formula  space group  functional  result
C14 PrOs2  -  r2SCAN  interband ε2 (0.5 eV) 65; interband ε2 (0.75 eV) 69; interband ε2 (1 eV) 53; interband ε2 (1.25 eV) 43; interband ε2 (1.5 eV) 40; interband ε2 (2 eV) 34
monoclinic intermetallic La2Mg3Cu2Al  Cm, monoclinic  r2SCAN  interband ε2 (3 eV) 8.0; interband ε2 (5 eV) 6.2
orthorhombic lanthanum palladium silicide (LaPd2Si)  Cmcm, orthorhombic  r2SCAN  interband ε2 (0.5 eV) 44; interband ε2 (0.75 eV) 39; interband ε2 (1 eV) 32; interband ε2 (1.25 eV) 24; interband ε2 (1.5 eV) 16; interband ε2 (2 eV) 12
hexagonal intermetallic DyPt2In  P6_3/mmc, hexagonal  r2SCAN  interband ε2 (3 eV) 10; interband ε2 (5 eV) 7.8